{"compound": "Ti substituting for Si at the coincidence interface of C54 TiSi2(001) with Si-terminated 3C-SiC(111)", "system": "substituting on the most compressed Si site, one antisite atom per 0.59 nm², matched at 3:7 surface cells, rotated by 10.7°, SiC strained by 1.6% and 1%, with a the shortest axis and c the longest", "method": "r²SCAN", "remark": "not checked against measurements; an idealized interface, with no sites tried inside the SiC", "segregation energy relative to a substitutional site in bulk TiSi₂ (negative = favorable segregation) [eV]": -1.70}
{"compound": "Ta(CH3OH)(CH3O)(NH) adsorbed on N-terminated ε-TaN(10-11)", "method": "rev-vdW-DF2", "intramolecular Ta–N bond length of the adsorbed species [angstrom]": 2.00}
{"compound": "amorphous In-Ga-Zn oxide (In:Ga:Zn = 2:1:2)", "system": "O atom (bonded to 2 In and 2 Zn; 3.69 Å from the defect) at an O vacancy (charge +2; the missing O was bonded to 1 In and 2 Ga; nearest metals Ga at 2.6 Å, In at 2.7 Å, Ga at 2.8 Å, Zn at 3.3 Å and Ga at 3.3 Å)", "method": "LAK on r²SCAN geometries", "remark": "such values missed their lab check; a learned potential made the glass", "¹⁷O C_Q [MHz]": -2.86}
{"compound": "S substituting for Si at the coincidence interface of tetragonal MoSi2(110) with Ti(0001)", "system": "one solute atom per 0.71 nm², matched at 4:9 surface cells, rotated by 0.1°, Ti strained by 2.8% and 2.5%", "method": "RPBE", "remark": "not checked against measurements; an idealized interface, with no sites tried inside the Ti; a lower structure may exist; a lower, rearranged form isn't counted", "E_seg at the most stable segregation site, relative to a substitutional site in bulk MoSi₂ (negative if bound) [eV]": -1.61}
{"compound": "clean Si(001)-2×1 at an in-plane strain of +1.5%", "system": "neutral Sb atom on Si's site, periodic surface cell, 2.44 nm²", "method": "r²SCAN+rVV10", "remark": "this method missed its lab check", "ΔE(9→6), negative when favorable [eV]": -0.13}
{"compound": "amorphous In2O3", "system": "O atom (bonded to 3 In; 3.38 Å from the defect) at interstitial H (charge -1; as a hydroxyl; nearest metals In at 2.6 Å, In at 2.7 Å, In at 3.0 Å, In at 3.1 Å and In at 3.2 Å)", "method": "r²SCAN", "remark": "such values missed their lab check; a learned potential made the glass; it may ionize in a larger cell; metals trap two of the electrons, and in HSE06 such forms are almost never as stable as charge +1; includes a lasting rearrangement of the glass", "¹⁷O C_Q [MHz]": 5.23, "quadrupole asymmetry parameter η": 0.48}
{"compound": "Si₃₂C₁₆O₄₈H₃₂ model of organosilicate glass (SiCOH) in which one bridge in four is CH₂", "system": "reaction Si-C + H2O → Si-OH + H-C of one molecule with one Si-C bond, at one 1.84 Å Si–C linkage selected for a low-energy saddle point, target Si bonded to 2 O and 2 C, leaving C to 2 H and 2 Si, with Si–C–X angles of 105°, 113° and 122°", "method": "PBE0-D3(BJ) on r²SCAN+rVV10 geometries", "remark": "barely checked against measurements; the glass is a bond-switching model; probably about 0.2 eV too low, to judge by coupled cluster on molecules", "relative TS energy ΔETS (w.r.t. the gas-phase reactant and guest-free glass) [eV]": 1.75, "Ea (from the molecule's lowest state next to the bond) [eV]": 2.14}
{"compound": "amorphous In-Ga oxide (In:Ga = 3:1)", "system": "O atom (bonded to 3 In and 1 Ga; 3.52 Å from the defect) at interstitial H (charge -1; as a hydroxyl; nearest metals In at 2.4 Å, In at 2.5 Å, In at 2.6 Å, Ga at 2.9 Å and In at 2.9 Å)", "method": "HSE06 on r²SCAN geometries", "remark": "such values missed their lab check; a learned potential made the glass; it may ionize in a larger cell; metals trap two of the electrons, and in HSE06 such forms are almost never as stable as charge +1; the sign means little, as η is near 1", "¹⁷O C_Q [MHz]": 2.08}
{"compound": "bilayer of α-In2Se3-type Ga2S3 (fourfold side down) in AbBcA CbBaC stacking", "system": "stacking written from the bottom layer up, anion sites capitalized", "method": "HSE06 on r²SCAN+rVV10 geometries", "remark": "not checked against measurements", "theoretical band gap [eV]": 1.09}
{"compound": "the aqueous cleavage of the Si-O bond of Si(OSiH3)2(OH)-OSiH3 (a cluster model of SiO2) by acetic acid", "system": "3 further explicit waters, etchant at 1 mol/L, associative path", "method": "LC-ωPBE-D3(BJ)/SMD//B3LYP-D4", "remark": "this method missed its lab check; the change with temperature is unreliable", "decadic logarithm of the Eyring–Polanyi rate per bond in s⁻¹ at 80 °C with etchant at 1 mol dm⁻³": -0.7}
{"compound": "intermediate of the gas-phase ligand exchange RuCp2 + Al(CH3)3 → Ru(CH3)Cp + Al(CH3)2Cp", "system": "singlet, with both the reactant and the product bonds", "method": "ωB97X-D3(BJ)", "entropy difference ΔS vs. free reactants (298 K, 1 bar) [J/(mol K)]": -166.5, "length of the extra ruthenium-aluminum bond connecting the two reaction partners [angstrom]": 2.76, "Ru–Al Mayer BO (additional inter-reactant bond)": 0.15, "length of the extra ruthenium-hydrogen bond connecting the two reaction partners [angstrom]": 2.12, "Ru–H Mayer BO (additional inter-reactant bond)": 0.12, "net charge of the first reactant fragment from Hirshfeld population analysis [e]": 0.21}
{"compound": "Ge–Ge bond scission in the Ge model cluster Ge(GeH₃)₃–GeH₃ by F⁻(aq)", "system": "explicit solvation by 3 extra waters, 1 molar etchant, direct channel, not via an adduct", "method": "ωB97M-V/C-PCM//B3LYP-D4", "remark": "this method missed its lab check; ωB97M-V's barriers for Ge and SiGe are far above those from measured etch rates", "Gibbs energy of activation at 25 °C taken as the largest increase from the reactants or any preceding minimum [kJ mol⁻¹]": 164.6, "decadic logarithm of the Eyring–Polanyi rate per bond in s⁻¹ at 25 °C with etchant at 1 mol dm⁻³": -16.0}
{"compound": "gaseous AsHF2", "system": "name: difluoroarsine", "method": "ωB97M-V//ωB97X-D3(BJ)", "remark": "not checked against measurements", "adiabatic ionization energy [eV]": 10.90, "adiabatic electron affinity (AEA) [eV]": 0.81, "negative-ion vertical detachment energy [eV]": 2.93}
{"compound": "reaction Co(Me-amd)2* → Co(CH3NC(CH3)NCH2)(Me-amd)* + H* on Co(0001)", "system": "Me-amd: N,N'-dimethylacetamidinate", "method": "harmonic transition-state theory on r²SCAN+rVV10//rev-vdW-DF2", "remark": "the same calculation in rev-vdW-DF2 missed its lab check on barriers; its magnetic state may differ from rev-vdW-DF2's; may be bound too weakly, as this method favours another spin", "200 °C forward rate constant, log10(k/s⁻¹)": 5.6, "300 °C forward rate constant, log10(k/s⁻¹)": 6.8, "400 °C forward rate constant, log10(k/s⁻¹)": 7.7, "lg(k_rev/s⁻¹) at 300 °C, site-normalised, unit coverages": 7.2, "log10 of the reactive sticking coefficient at 300 °C": 0.0}
{"compound": "polar o-phase (Pca21) ZrO₂ (001) film with 3 layers of metal ions and vacuum on both sides", "system": "polarization along c, 1 OH⁻ adsorbed on the positive surface and 1 H⁺ on the negative surface per 27 Å² cell", "method": "r²SCAN+rVV10", "remark": "not checked against measurements", "average bond length of OH coordinated to 2 cations on the negatively polarized surface [angstrom]": 2.20, "average Bader charge of OH coordinated to 2 cations on the negatively polarized surface [e]": -0.68}
{"compound": "O(2×1)/Mo(110) with threefold-hollow adsorption at θ_O = 0.5", "system": "C atom (in C8H8O2Ru; bonded to 2 H and 2 C; one of 2 alike) of reacted tricarbonyl(1,3-cyclohexadiene)ruthenium (split into C8H8O2Ru (on Mo and O) and CO (on Mo)), surface coverage 0.89 nm⁻²", "method": "r²SCAN on r²SCAN+rVV10 geometries", "remark": "other products may be lower", "C Bader charge (ground state) [e]": 0.03, "C Bader charge (core-hole state, incl. hole charge) [e]": -1.06, "number of electrons gained by the adsorbate on core-hole formation from Bader analysis, which overestimates the charge transfer": 0.69, "highest minus lowest initial-state C 1s core-level shift (CLS) among like atoms [eV]": 0.08}
{"compound": "TaAs", "space_group": "I4₁md, No. 109", "system": "unsupported 1.17-nm-thick nanosheet with (001) faces, made, 8-atomic-layer slab, asymmetrically terminated, topmost layer Ta", "method": "r²SCAN", "remark": "not checked against measurements; magnetic here, unlike the bulk, perhaps spuriously", "excess energy with respect to bulk at 0 K [eV per atom]": 0.408, "excess energy per unit nominal surface area at 0 K [J/m^2]": 2.20}
{"compound": "TiO₂ in the rutile structure with Si occupying 1 of the Ti sites in 8 formula units", "system": "P-1 phase under (101) epitaxial strain to match RuO₂", "method": "r²SCAN+rVV10", "remark": "not checked against measurements", "effective number of neighbours coordinating silicon": 5.9, "maximum atomic displacement of Si relative to its ideal position [angstrom]": 0.00, "maximum atomic displacement of O relative to its ideal position [angstrom]": 0.16}
{"compound": "homogeneous gas reaction Zn(C₂H₅)₂ + H → Zn(CH₃CH)(C₂H₅) + H₂ (abstraction by H)", "method": "r²SCAN-D4//ωB97X-D3(BJ)", "remark": "the same calculation in ωB97M-V missed its lab check on activation energies", "ΔH‡ (298 K, doublet path, vs. separated reactants) [kJ mol⁻¹]": -8.9}
{"compound": "amorphous In-Ga-Zn oxide (In:Ga:Zn = 4:2:3)", "system": "O atom (bonded to 3 In; 3.98 Å from the defect) at an O vacancy (charge +2; the missing O was bonded to 1 In, 1 Ga and 2 Zn; nearest metals Zn at 2.3 Å, Zn at 2.3 Å, Ga at 2.9 Å, Ga at 3.2 Å and In at 3.7 Å)", "method": "r²SCAN", "remark": "not checked against measurements; a learned potential made the glass; includes a lasting rearrangement of the glass; without the cell's charged background, about 0.2 eV higher per unit of positive charge; with the core hole its sign may differ", "ΔEB(O 1s, initial state) with respect to the pristine-film O average [eV]": 0.03, "defect-induced initial-state shift in the O 1s binding energy of the same atom [eV]": 0.28}
{"compound": "gaseous AlMe2(NH3)", "system": "name: amminedimethylaluminium", "method": "binary-encounter-Bethe (BEB) theory on Hartree-Fock orbitals with an ωB97M-V threshold", "remark": "not checked against measurements", "electron collisional ionisation rate coefficient in a Maxwellian plasma with kT_e = 2 eV [m³/s]": 2.2e-15, "electron collisional ionisation rate coefficient in a Maxwellian plasma with kT_e = 3 eV [m³/s]": 8.6e-15, "electron collisional ionisation rate coefficient in a Maxwellian plasma with kT_e = 5 eV [m³/s]": 3.2e-14, "electron collisional ionisation rate coefficient in a Maxwellian plasma with kT_e = 10 eV [m³/s]": 1.2e-13}
{"compound": "gaseous AuBr3", "system": "name: gold tribromide", "method": "PBE0-D3(BJ)//ωB97X-D3(BJ)", "electronic energy of the triplet state with respect to the singlet state [eV]": 0.44}
{"compound": "AlN(0001) with 3/4 ML NH₂ and 1/4 ML NH₃ on the top-layer Al atoms", "system": "reaction N-H* + SiMe2(NMe2)2 → N-SiMe2(NMe2)* + HNMe2 (SiMe2(NMe2)2 = bis(dimethylamino)dimethylsilane), lateral cell area 1.00 nm², under 10 Pa of gas", "method": "transition-state theory on rev-vdW-DF2//r²SCAN+rVV10", "remark": "this method missed its lab check on sticking probabilities; includes a surface proton's move; the polar slab has an unscreened field", "log10(k_rev/s⁻¹) at 250 °C": -5.1}
{"compound": "single gas-phase pair of neutral C and Bi atoms", "system": "lowest-energy state found, with respect to the isolated atoms", "method": "scalar-relativistic ωB97M-V", "remark": "not checked against measurements", "interaction energy at a separation of 0.5 Å [eV]": 830.7, "interaction energy at a separation of 0.6 Å [eV]": 471.8, "interaction energy at a separation of 0.7 Å [eV]": 278.0}
{"compound": "amorphous Al2O3 with 7.2 OH per nm²", "system": "reaction OH* + BuCCH → C6H9* + H2O (BuCCH = 1-hexyne), 1.11 nm² cell, gas at 10 Pa", "method": "transition-state theory on ωB97M-V//r²SCAN+rVV10", "remark": "not checked against measurements; one patch of a glass that a learned potential made; the slab has a lower form", "−kB d ln k_des/d(1/T) of the gaseous product at 250 °C [eV]": 1.02, "log10 k in s⁻¹ for the product desorption step at 250 °C": 6.9}
{"compound": "interstitial H in amorphous InGaZnO4 of low density (4.75 g/cm³)", "system": "168-atom sample no. 3", "method": "DD-PBE0", "remark": "a learned potential made the glass; the activation energy is too high, to judge by measurements", "long-range Em from the lowest-energy site in the +1 charge state [eV]": 1.80}
{"compound": "reaction of OH⁻ with the SiGe oxide model cluster Ge(OH)₂F-OSiH₃ in water that breaks the Ge–O bond", "system": "with 3 extra explicit water molecules and 1 M etchant, via an associative route", "method": "r²SCAN-D4/SMD//B3LYP-D4", "remark": "this method missed its lab check", "free energy of the pre-reaction complex with respect to the isolated reactants at 25 °C [kJ mol⁻¹]": -30.2, "first transition-state Gibbs energy referenced to infinitely separated reactants (germanium–oxygen bond formation and 2 hydrogen transfers, 25 °C) [kJ mol⁻¹]": -10.0, "relative Gibbs energy of the intermediate adduct (25 °C, separated reactants taken as zero) [kJ mol⁻¹]": -67.1, "G_rel(TS2) at 25 °C (Ge–O bond rupture, isolated reactants = 0) [kJ mol⁻¹]": -21.8, "relative Gibbs energy of the post-reaction complex (25 °C, separated reactants as zero) [kJ mol⁻¹]": -53.9}
{"compound": "interstitial H atom in a stack of amorphous Al₂O₃ between two Mo(110) electrodes, with 6.2 excess O atoms per nm²", "system": "1.1 Å from the outermost electrode layer at interface 1, areal density 8.9×10¹³ cm⁻²", "method": "LAK", "remark": "one site in one model", "electrons donated by the defect to the electrode (Bader)": -0.50, "Q_Bader(H) [e]": -0.55}
{"compound": "gas-phase protonolysis TS for TiI₄ + HCl → TiClI₃ + HI", "system": "via the spin-singlet route", "method": "ωB97X-D3(BJ)", "r(H–I) for the bond being formed [angstrom]": 1.80, "MBO of the forming H–I bond": 0.57}
{"compound": "Pt(111)/amorphous Al₂O₃/Pt(111) stack", "system": "Al atom (bonded to 6 O at 1.79 to 2.27 Å; 3.9 Å into the amorphous Al2O3 from the electrode's outer plane) in a stack", "method": "LAK ΔSCF on r²SCAN geometries", "remark": "atoms' shifts narrowly missed their lab check; one small model of the interface; the oxide's binding energies are probably too high", "Al 2p XPS peak position in binding energy (EF = 0, calibrated to one measured peak) [eV]": 74.03}
{"compound": "the aqueous cleavage of the Si-C bond of Si(OSiH3)3-CH3 (a cluster model of a low-k organosilicate) by water (helped by ethylenediamine)", "system": "3 further explicit waters, etchant at 1 mol/L, associative path", "method": "B3LYP-D4/C-PCM", "remark": "this method missed its lab check", "Gibbs free energy rise ΔG (25 °C, between the two barrier-defining points of ωB97M-V) [kJ mol⁻¹]": 171.6}
{"compound": "methylated a-SiO₂ representing SiOCH, with surface densities of 2.8 nm⁻² for Si-CH₃ and 1.4 nm⁻² for OH", "system": "thiophene adsorbed, lateral cell area 1.45 nm², under 10 Pa of gas", "method": "transition-state theory on rev-vdW-DF2//r²SCAN+rVV10", "remark": "not checked against measurements; one patch of a glass that a learned potential made; the slab may have a lower form", "log10 of the fractional coverage of physisorbed or chemisorbed intact molecules in equilibrium with the gas at 250 °C, not counting reactions": -7.6}